First-principles data

[HSE06 ΔSCF on r²SCAN+rVV10 geometries] hydroxylated monoclinic HfO2(-111), with 2.3 terminal OH and 2.3 bridging OH per nm², Mo atom (bonded to O and 4 Cl, and to O of the surface) of intact adsorbed MoOCl4, coverage 0.76 per nm² (remark: its lab check passed, but had no case like this; partly dissociated, with a bond stretched by over 18%; its calibration, in a metal, may not carry over; a bond of the surface opens; less sure, as electrons probably drifted into a level that the hole pulls down; functionals disagree widely; less sure for a transition metal in a compound): Mo 3d5/2 binding energy (referenced to the vacuum level of the adsorbate-free surface, calibrated to one measured line) = 238.69 eV
[ωB97M-V//ωB97X-D3(BJ)] gas-phase dissociation TaCl4(dmp) → TaCl4 + dmp, dmp: 3-dimethylaminopropyl (remark: not checked against measurements): bond dissociation energy (BDE) at 0 K = 3.21 eV
[transition-state theory with Eckart tunneling on CCSD(T)//ωB97X-D3(BJ)] gas-phase silylation reaction MoO₂Cl₂ + SiHCl₃ → MoO₂(SiCl₃)Cl + HCl (remark: not checked against measurements; its basis overbinds saddles with such heavy atoms, so the barrier is probably too low): log10(k∞/cm³ molecule⁻¹ s⁻¹) at 100 °C = -38.9, log10(k∞/cm³ molecule⁻¹ s⁻¹) at 200 °C = -33.8, log10(k∞/cm³ molecule⁻¹ s⁻¹) at 300 °C = -30.4, log10(k∞/cm³ molecule⁻¹ s⁻¹) at 400 °C = -27.9
[rev-vdW-DF2] HCl on Si-precovered (8.8 nm⁻²), Si-terminated C54-TiSi₂(111), lateral cell area: 1.36 nm² (remark: this method missed its lab check on clean surfaces): adsorption energy, with more negative values meaning stronger binding = -0.25 eV, coverage-induced change in adsorption energy from the clean surface (positive if weaker) = -0.02 eV
[PBEsol ΔSCF on r²SCAN+rVV10 geometries] gaseous tris(dimethylamido)indium (In(NMe2)3), In atom (bonded to 3 N), isolated molecule (remark: its lab check passed, but lacked some of these elements): In 3d5/2 CLS w.r.t. In bound to 3 C in gaseous Me3In = -0.44 eV
[r²SCAN+rVV10] CoCp(CO)2 adsorbed on TiN(111), with a full layer of O in the places of the next N, non-dissociative adsorption, θ = 1.08 nm⁻² (remark: not checked against measurements; an idealized termination): Ead (negative values indicate attraction to the surface) = -0.63 eV
[rev-vdW-DF2] the reaction AlHF* → AlH* + F* on Al-terminated γ-TiAl(110) (remark: this method puts whole depositions too far uphill): reaction energy with each species adsorbed separately = 0.28 eV
[HSE06 on r²SCAN geometries] MgO (No. 225), (110) cleavage, stepped cleavage surface, 4.20 Å × 5.93 Å surface cell (remark: not checked against measurements): relaxed work of separation W_sep for the lowest-energy structure found with r2SCAN (both surfaces combined) = 3.43 J m⁻²
[r²SCAN+rVV10] clean (110) surface of molybdenum, reaction MoCl5 → MoCl4* + Cl* at a full inhibitor layer of methanesulfonic acid (bound by MeSO3H → CH3SO3* + ½ H2; 5.9 per nm²), slab cell with a surface area of 1.54 nm² (remark: not checked against measurements; the adsorbed precursor is ionized, so this holds only at about one per cell; the inhibitors move aside, over an unknown barrier): activation barrier from the adsorbed state = 2.79 eV
[r²SCAN+rVV10 with spin–orbit coupling] a vacancy of Se beside a vacancy of Se across the layer in free-standing monolayer GeSe (puckered) (remark: the same atoms are lower as another defect; such values missed their lab check): charge-state transition level (+/0) referenced to the VBM = -0.03 eV, charge-state transition level (+/0) under the CBM = 1.59 eV, (+1/0) transition level referenced to vacuum = -5.00 eV, charge-state transition level (0/-) referenced to the VBM = 1.26 eV, charge-state transition level (0/-) under the CBM = 0.30 eV, (0/-1) transition level referenced to vacuum = -3.70 eV
[HSE06 ΔSCF on r²SCAN geometries] amorphous In-Ga oxide (In:Ga = 1:2), In atom (neighbours O at 2.13, 2.13, 2.20, 2.23 and 2.34 Å; H at 1.84 Å; nearest metal Ga at 3.03 Å; 1.84 Å from the defect) at interstitial H (charge -1; as H on metal; nearest metals In at 1.8 Å, Ga at 2.1 Å, Ga at 3.1 Å, Ga at 3.4 Å and Ga at 3.7 Å) (remark: not checked against measurements; a learned potential made the glass; usually not the lowest form at this charge; without the cell's charged background, about 0.2 eV higher per unit of positive charge): In 3d core-level binding energy shift relative to the In average in the defect-free film = -0.74 eV
[HSE06] baddeleyite (ZrO₂), oxygen vacancy next to fluorine incorporated on the oxygen sublattice (V_O–F_O), charge 0, spin 1/2, on the O site with 4 Zr at a mean 2.21 Å and the O site with 3 Zr at a mean 2.09 Å, about C1 symmetry, nucleus: F with 3 Zr at 2.14 to 2.27 Å, part of the defect, 2.23 Å from the atom with the most spin (remark: in a test radical the isotropic part was over 25% off the all-electron value): principal value of A(¹⁹F) with the smallest magnitude = -4.26 MHz, intermediate-magnitude principal value of the ¹⁹F hyperfine tensor = -5.02 MHz, ¹⁹F principal hyperfine coupling constant (largest in magnitude) = 55.0 MHz, core contribution to the ¹⁹F Fermi-contact hyperfine coupling = -10.9 MHz